Computed values

| compound | case | functional | remark | result |
|---|---|---|---|---|
| gaseous SnCl3(SMe) | name: trichloro(methanethiolato)tin | ωB97M-V//ωB97X-D3(BJ) | - | Cl 3p share of the extra electron's orbital in the relaxed anion 39 %; Sn 5s share of the extra electron's orbital in the relaxed anion 31 %; Sn 5p share of the extra electron's orbital in the relaxed anion 17 %; S 3p share of the extra electron's orbital in the relaxed anion 8 %; root-mean-square radius of the extra electron's orbital in the relaxed anion 2.3 Å |
| silicon (Si) | (N_Si + Al_Si) complex, charge -1, spin 1/2, about Cs symmetry, nucleus: N with 2 Si at 1.79 Å and 1 Al at 1.95 Å, part of the defect, 3.03 Å from the atom with the most spin | DD-PBE0 on HSE06 geometries | - | isotropic ¹⁴N hyperfine coupling a 37.3 MHz; axial ¹⁴N hyperfine coupling b (A∥ = a + 2b) 2.68 MHz; quadrupole coupling eQVzz/h of ¹⁴N -1.91 MHz; net spin on the atom (in its Voronoi cell) 0.081 electrons |
| the gas-phase dissociative electron attachment e⁻ + ReO3(OMe) → ReO3⁻ + OCH3 | - | PBE0-D3(BJ)//ωB97X-D3(BJ) | not checked against measurements | thermochemical threshold energy at 0 K 0.72 eV |
| α-quartz SiO2(0001) with 9.7 geminal silanols per nm² | ordered monolayer of the silanetriol C10H7F17O3Si (O-H* + R-Si(OH)3 → O-Si(OH)2R* + H2O, R = 1H,1H,2H,2H-perfluorodecyl), 3.25 molecules per nm², 2 per cell | optB88-vdW on rev-vdW-DF2 geometries | this kind of calculation missed its lab check; such changes were mostly too negative; the silanes aren't cross-linked | change in work function on coating (the step in the vacuum level, with no band bending) 1.38 eV |
| neutral complex [Zr(C3H6NO2)(OH)3(H2O)] in water | distorted octahedral, singlet, ligand bound by 1 amine N and 1 carboxyl O; ligand, in any protonation state: L-alaninate | ωB97M-V/SMD//B3LYP-D4 with no outer waters | - | Wiberg bond order from Zr to the ligand's carboxyl O 0.48; Wiberg bond order from Zr to the ligand's amine N 0.32; lowest Wiberg bond order from Zr to hydroxide 0.85; highest Wiberg bond order from Zr to hydroxide 0.88; Wiberg bond order from Zr to water 0.25 |
| the reaction MoF3* → MoF2* + F* on Mo(111) | - | RPBE//rev-vdW-DF2 | - | activation barrier from the adsorbed reactant 0.10 eV |
| single Sr atom on freestanding monolayer h-BN with a tetravacancy (one N and its three nearest neighbours missing) | - | RPBE on r2SCAN+rVV10 geometries | the same calculation in r2SCAN+rVV10 missed its lab check | binding energy (at its deepest site, against the free atom, positive if bound) 6.64 eV; energy relative to the free atom (at the transition state for passing through) -6.57 eV; energy relative to an adatom on the pristine sheet (at its deepest site) -6.78 eV; energy relative to an adatom on the pristine sheet (at the transition state for passing through) -6.71 eV |
| gas-phase dissociative ionization e⁻ + ZrCpH → ZrCp⁺ + H + 2 e⁻ | - | B2GP-PLYP-D3(BJ)//ωB97X-D3(BJ) | not checked against measurements | thermochemical threshold energy at 0 K 8.57 eV |
| gas-phase abstraction Ir(acac)(CO)2 + H → Ir(CH3C(O)CHC(CH2)O)(CO)2 + H2 | acac: acetylacetonate | PBE0-D3(BJ)//ωB97X-D3(BJ) | the same calculation in ωB97M-V missed its lab check on activation energies | activation enthalpy at 298 K (from separated reactants, doublet path) 15.3 kJ/mol |
| HF-treated amorphous HfO2 with 6.7 HF/nm² adsorbed on a surface that started with 6.7 OH/nm² | reaction HF(g) → HF(surface, split or whole), 1.20 nm² surface cell | RPBE//r2SCAN+rVV10 | not checked against measurements; a rebuilt layer, which a real surface needn't reach; one patch of a glass that a learned potential made | mean reaction energy (from zero up to this coverage) -0.87 eV; mean reaction energy (from 5.0 per nm² up to this coverage) -0.84 eV |
| pseudomorphic Ru on Hf(0001) | 1 monolayer | r2SCAN+rVV10 | the slab's magnetism may be an artefact | work function 4.20 eV; shortest distance from the first layer to substrate Hf 2.54 Å; magnitude of the top layer's Hirshfeld spin moment per atom 0.00 μB; top layer's d-band centre relative to the Fermi level -0.88 eV |
| a-InGaZnO (In:Ga:Zn = 1:1:2) | Zn atom (bonded to 4 O at 1.95 to 2.08 Å), non-defective cell, melt-quench realization 5 | r2SCAN with semicore states | such values missed their lab check; a learned potential made the glass | quadrupole coupling C_Q of ⁶⁷Zn -20.5 MHz |
| otherwise hydrogen-covered (000-1) face of 4H-SiC with bilayer steps | reaction SiCl3CH3(g) → SiCl2CH3* + Cl* (dissociative adsorption; SiCl2CH3 goes to the C atom and Cl to the Si atom) at an atom of a step's edge and a top atom bonded to it (bare Si and bare C), 2.62 nm² surface cell | rev-vdW-DF2//r2SCAN+rVV10 | not checked against measurements | adsorption energy before reaction (negative if bound) -0.52 eV; reaction energy (from the separated reactants to the product) -3.08 eV |
| amorphous In-Zn oxide (In:Zn = 1:3) | Zn atom (bonded to 4 O; 2.63 Å from the defect) at interstitial H (charge -1; as H on metal; nearest metals Zn at 1.7 Å, Zn at 1.7 Å, Zn at 2.6 Å, In at 3.0 Å and Zn at 3.1 Å) | HSE06 on r2SCAN geometries | such values missed their lab check; a learned potential made the glass; usually not the lowest form at this charge; includes a lasting rearrangement of the glass | quadrupole coupling C_Q of ⁶⁷Zn 16.4 MHz |
| the gas-phase protolysis MoCp(CO)2(NO) + HCl → MoCl(CO)2(NO) + CpH | - | PBE0-D3(BJ)//ωB97X-D3(BJ) | the same calculation in ωB97M-V missed its lab check on activation energies | activation enthalpy at 298 K (from separated reactants, singlet path) 97.9 kJ/mol |
| gas-phase ion-pair dissociation e⁻ + CHF=CF → C2HF⁺ + F⁻ + e⁻ | parent molecule: 1,2-difluorovinyl radical | r2SCAN-D4//ωB97X-D3(BJ) | not checked against measurements | thermochemical threshold energy at 0 K 10.27 eV |